Simulation summary

Crystal  Space group  Method  Result
Sr2NiH5  I4mm  DFT-r2SCAN  mean Bader basin volume (Sr) 19.2 Å³; mean Bader basin volume (Ni) 16.5 Å³; mean Bader basin volume (H) 9.6 Å³
SmAuAs2  Cmce  DFT-r2SCAN  mean Bader basin volume (Sm) 18.0 Å³; mean Bader basin volume (Au) 19.7 Å³; mean Bader basin volume (As) 23.5 Å³
Sc2CuAu  P4/mmm  DFT-r2SCAN  mean Bader basin volume (Sc) 11.3 Å³; mean Bader basin volume (Cu) 22.0 Å³; mean Bader basin volume (Au) 28.5 Å³
Ru2GaB  Cmcm  DFT-r2SCAN  mean Bader basin volume (Ru) 14.6 Å³; mean Bader basin volume (Ga) 10.7 Å³; mean Bader basin volume (B) 7.3 Å³
MgHf4Se8  C2/m  DFT-r2SCAN  mean Bader basin volume (Mg) 6.1 Å³; mean Bader basin volume (Hf) 13.5 Å³; mean Bader basin volume (Se) 31.8 Å³
YMg2Zn4  Immm  DFT-r2SCAN  mean Bader basin volume (Y) 16.0 Å³; mean Bader basin volume (Mg) 7.9 Å³; mean Bader basin volume (Zn) 25.4 Å³
CaSn3  Pm-3m  DFT-r2SCAN  mean Bader basin volume (Ca) 14.4 Å³; mean Bader basin volume (Sn) 30.7 Å³
Fe2V3O8  Cmc21  r2SCAN+U  mean Bader basin volume (Fe) 8.6 Å³; mean Bader basin volume (V) 7.4 Å³; mean Bader basin volume (O) 12.3 Å³
ScCuAs2  P4/nmm  DFT-r2SCAN  mean Bader basin volume (Sc) 11.0 Å³; mean Bader basin volume (Cu) 12.6 Å³; mean Bader basin volume (As) 21.9 Å³
Cs2TlI3  Immm  r2SCAN+rVV10  mean Bader basin volume (Cs) 41.4 Å³; mean Bader basin volume (Tl) 36.7 Å³; mean Bader basin volume (I) 59.7 Å³
Y8Co5  P21/c  DFT-r2SCAN  mean Bader basin volume (Y) 21.2 Å³; mean Bader basin volume (Co) 28.2 Å³
Tl2Cu2TiTe4  C222  r2SCAN+rVV10  mean Bader basin volume (Tl) 30.9 Å³; mean Bader basin volume (Cu) 16.1 Å³; mean Bader basin volume (Ti) 11.6 Å³; mean Bader basin volume (Te) 36.9 Å³
MnCo5Ga4  P4/mmm  DFT-r2SCAN  mean Bader basin volume (Mn) 10.6 Å³; mean Bader basin volume (Co) 12.1 Å³; mean Bader basin volume (Ga) 11.5 Å³
ordered Ba1.5Sr0.5Au  C2/m  r2SCAN+rVV10  mean Bader basin volume (Ba) 45.1 Å³; mean Bader basin volume (Sr) 40.9 Å³; mean Bader basin volume (Au) 50.4 Å³
SrScO(AsO4)  C2/c  DFT-r2SCAN  mean Bader basin volume (Sr) 16.9 Å³; mean Bader basin volume (Sc) 8.6 Å³; mean Bader basin volume (As) 7.7 Å³; mean Bader basin volume (O) 15.4 Å³
MnPd5Au2  Pbam  DFT-r2SCAN  mean Bader basin volume (Mn) 10.8 Å³; mean Bader basin volume (Pd) 15.6 Å³; mean Bader basin volume (Au) 17.8 Å³
La5NiPb3  P63/mcm  DFT-r2SCAN  mean Bader basin volume (La) 26.3 Å³; mean Bader basin volume (Ni) 24.8 Å³; mean Bader basin volume (Pb) 44.5 Å³
Fr2AuAs  Cmcm  r2SCAN+rVV10  mean Bader basin volume (Fr) 41.0 Å³; mean Bader basin volume (Au) 32.0 Å³; mean Bader basin volume (As) 35.5 Å³
Sr3Cu4Al2  C2/m  DFT-r2SCAN  mean Bader basin volume (Sr) 21.5 Å³; mean Bader basin volume (Cu) 24.8 Å³; mean Bader basin volume (Al) 20.8 Å³
Zr2Ag3  P4/nmm  DFT-r2SCAN  mean Bader basin volume (Zr) 16.9 Å³; mean Bader basin volume (Ag) 20.8 Å³
Y4P3Se  I4/mmm  DFT-r2SCAN  mean Bader basin volume (Y) 15.2 Å³; mean Bader basin volume (P) 31.2 Å³; mean Bader basin volume (Se) 30.4 Å³
Sc4Ta2Ga3C3  C2/c  DFT-r2SCAN  mean Bader basin volume (Sc) 10.7 Å³; mean Bader basin volume (Ta) 14.5 Å³; mean Bader basin volume (Ga) 24.7 Å³; mean Bader basin volume (C) 14.8 Å³
Cs3Co2Cl8  R-3m  r2SCAN+U+rVV10  mean Bader basin volume (Cs) 37.6 Å³; mean Bader basin volume (Co) 12.0 Å³; mean Bader basin volume (Cl) 34.1 Å³
NbPd2Pt5  I4/mmm  DFT-r2SCAN  mean Bader basin volume (Nb) 11.2 Å³; mean Bader basin volume (Pd) 14.7 Å³; mean Bader basin volume (Pt) 16.5 Å³